Computed values

Formula; Symmetry; Case; Theory; Remark; Result
gaseous MnI(CO)2; -; name: dicarbonyliodomanganese; binary-encounter-Bethe (BEB) theory on Hartree-Fock orbitals with an ωB97M-V threshold; "not checked against measurements; Hartree-Fock's electronic state may differ from DFT's"; "electron-impact total ionization cross section (TICS) at 8 eV 0.0604 Å²; electron-impact total ionization cross section (TICS) at 10 eV 0.439 Å²; electron-impact total ionization cross section (TICS) at 12 eV 1.69 Å²; electron-impact total ionization cross section (TICS) at 15 eV 3.50 Å²; electron-impact total ionization cross section (TICS) at 20 eV 5.94 Å²; electron-impact total ionization cross section (TICS) at 30 eV 9.67 Å²"
hexagonal wurtzite Al₀.₆₇Sc₀.₃₃N(0001) slab between the Ti-terminated (111) surfaces of two TiN electrodes shorted together; -; 8 cation planes thick, ordered alloy with zigzag chains of the rarer cation, at +1% biaxial strain, rock-salt TiN strained to fit the film, abrupt single-domain model; r2SCAN+rVV10; the same calculation in HSE06 missed its lab check; "electron barrier height for polarization directed away from the interface 0.61 eV; electron barrier height for polarization directed toward the interface 1.66 eV; hole injection barrier at the electrode from which the polarization points away 2.68 eV; hole barrier Φ_h at the interface with positive bound polarization charge 1.64 eV"
Rb + Re system (two neutral atoms in free space); -; pair energy minus the sum of the isolated-atom energies, lowest state found; scalar-relativistic LDA; not checked against measurements; "pair potential V(r) at r = 0.35 Å 9398.7 eV; pair potential V(r) at r = 0.4 Å 6449.2 eV; pair potential V(r) at r = 0.45 Å 4546.1 eV; pair potential V(r) at r = 0.5 Å 3234.4 eV; pair potential V(r) at r = 0.6 Å 1695.2 eV; pair potential V(r) at r = 0.7 Å 961.8 eV"
a free-standing (101) film of 6 cation layers cut from tetragonal (P42/nmc) HfO2; -; indexed on a 3.6 × 3.6 × 5.2 Å cell, bare, doped with 1 Ta for Hf and 1 N for O per 45 Å² cell, dopants in the outermost cation layer; LDA on r2SCAN+rVV10 geometries; "the same calculation in r2SCAN+rVV10 missed its lab check; the doped film is only metastable; the doped film is only metastable with the dopants in the middle"; segregation energy from the film's middle (negative if favorable) -0.381 eV per Ta
gaseous AgCl; -; name: silver monochloride; binary-encounter-Bethe (BEB) theory on Hartree-Fock orbitals with an ωB97M-V threshold; "not checked against measurements; Hartree-Fock's electronic state may differ from DFT's"; "electron-impact total ionization cross section (TICS) at 70 eV 8.85 Å²; electron-impact total ionization cross section (TICS) at 100 eV 8.60 Å²; electron-impact total ionization cross section (TICS) at 200 eV 6.95 Å²; electron-impact total ionization cross section (TICS) at 500 eV 4.20 Å²; electron-impact total ionization cross section (TICS) at 1000 eV 2.59 Å²"
Mo₃Ni₂N; P4₁32; r2SCAN lattice parameters and atomic positions; HSE06 + Boltzmann transport with a constant relaxation time; "the same calculation in r2SCAN missed its lab check on Hall coefficients for a constant mean free path; may not be converged"; low-field ordinary Hall constant at 295 K (positive if hole-like) 1.02 ×10⁻¹⁰ m³/C
near-interfacial V_O in an amorphous Al₂O₃/InGa₃Zn₂O₈ bilayer, both layers amorphous; -; 5.1 Å into the amorphous Al2O3 from interface 2, total charge +2, reaction: H in the O vacancy + H on a nearby anion → the vacancy + H2; r2SCAN; "one path at one site in one model; not checked against measurements"; E_TS − E_FS 0.02 eV
gaseous Ru(acac)2(CO)2; -; name: bis(acetylacetonato)dicarbonylruthenium; ωB97X-D3(BJ); -; "shortest distance from the central ruthenium atom to a ligand oxygen atom 2.049 Å; longest center-to-ligand Ru–O distance 2.061 Å; Ru–C distance (center to ligand) 1.879 Å; C–Ru–C valence angle 92 °; C-Ru-O bond angle (min.) 91 °; maximum bond angle θ(C-Ru-O) 175 °"